Calculated properties

At the rev-vdW-DF2//r2SCAN+rVV10 level, the reaction Ru(EtCp)2 → C14H17Ru* + H* (by C-H scission, on the surface's metal atoms; Ru(EtCp)2 = bis(ethylcyclopentadienyl)ruthenium) at a full inhibitor layer of benzaldehyde (bound by benzaldehyde → benzaldehyde*; 2.2 per nm²), less one molecule per cell, on clean (100) surface of TiN (1.78 nm² cell) (remark: not checked against measurements; its electronic state is in doubt; other bonds change too) shows a final-state energy with products adsorbed, relative to reactants at infinite separation of -0.32 eV.
According to rev-vdW-DF2//r2SCAN+rVV10, the reaction O-[C3H9Si]* + Hf(NMe2)4 → O-Hf(NMe2)3* + [C3H9Si]NMe2 (Hf(NMe2)4 = tetrakis(dimethylamido)hafnium) at a full inhibitor layer of (dimethylamino)trimethylsilane (bound by SiMe3(NMe2) + H* → SiC3H9* + C2H7N; 2.3 per nm²), less one molecule per cell, on hydroxylated rutile SnO2(110) (4.7 terminal and 4.7 bridging OH per nm²) (1.29 nm² cell) (remark: not checked against measurements; other bonds change too; sensitive to the slab's thickness) has a final-state energy with products adsorbed, relative to reactants at infinite separation of -0.95 eV and an E(separated products) − E(separated reactants) of -1.11 eV.
At the rev-vdW-DF2//r2SCAN+rVV10 level, the reaction Si(OH)(OtBu)3 → Si(OH)(OtBu)2* + OtBu* (Si(OH)(OtBu)3 = tris(tert-butoxy)(hydroxy)silane) at a full inhibitor layer of aniline (bound by aniline → C6H6N* + ½ H2; 2.7 per nm²), less one molecule per cell, on bare W(110) (1.48 nm² cell) (remark: not checked against measurements) shows a final-state energy with products adsorbed, relative to reactants at infinite separation of 0.47 eV.
At the HSE06-D3(BJ)//r2SCAN+rVV10 level, the reaction O-H* + Hf(NMe2)4 → O-Hf(NMe2)3* + HNMe2 (Hf(NMe2)4 = tetrakis(dimethylamido)hafnium) at a full inhibitor layer of benzotriazole (bound by benzotriazole + OH* → C6H4N3* + H2O; 4.2 per nm²), less one molecule per cell, on amorphous HfO2 with 6.7 OH/nm² (1.19 nm² cell) (remark: not checked against measurements; a surface atom is drawn up, over an unknown barrier; one patch of a glass that a learned potential made) shows a final-state energy with products adsorbed, relative to reactants at infinite separation of 0.77 eV and an E(separated products) − E(separated reactants) of -0.02 eV.
At the optB88-vdW//r2SCAN+rVV10 level, the reaction O-H* + HfCp(NMe2)3 → O-Hf(C5H5)(NMe2)2* + HNMe2 (HfCp(NMe2)3 = (cyclopentadienyl)tris(dimethylamido)hafnium) on hydroxylated wz-ZnO(0001) slab with a bridging OH surface density of 5.6 nm⁻² (1.08 nm² cell) (remark: not checked against measurements; other bonds change too; the polar slab has an unscreened field) shows a final-state energy with products adsorbed, relative to reactants at infinite separation of -2.65 eV, an E(separated products) − E(separated reactants) of -2.28 eV and a product desorption energy of 0.37 eV.
At the r2SCAN+rVV10 level, the reaction Ru(EtCp)2 → Ru(EtCp)* + EtCp* (opening one of the surface's Si-N bonds; Ru(EtCp)2 = bis(ethylcyclopentadienyl)ruthenium) on a-Si3N4 surface at coverages of 4.3 nm⁻² for F and 4.3 nm⁻² for NH (1.16 nm² cell) (remark: not checked against measurements; its edge-sharing tetrahedra may be unusually reactive; one patch of a glass that a learned potential made; the slab has a lower form) shows a final-state energy with products adsorbed, relative to reactants at infinite separation of 1.86 eV.
At the rev-vdW-DF2//r2SCAN+rVV10 level, the reaction Ru(acac)3 → C15H20O6Ru* + H* (by C-H scission, on the surface's metal atoms; Ru(acac)3 = tris(acetylacetonato)ruthenium) on bare cubic TaN(100), distorted (1.54 nm² cell) (remark: not checked against measurements; a structure isn't fully relaxed; its electronic state is in doubt; the ideal slab's distortion is peculiar to this cell) shows a final-state energy with products adsorbed, relative to reactants at infinite separation of -5.59 eV.
According to rev-vdW-DF2//r2SCAN+rVV10, the reaction Ir(MeCp)(chd) → Ir(chd)* + MeCp* (Ir(MeCp)(chd) = (1,3-cyclohexadiene)(methylcyclopentadienyl)iridium) on bare Cu(111) (0.88 nm² cell) (remark: not checked against measurements) has a ΔE, separated reactants → adsorbed products, annealed surface of -0.97 eV.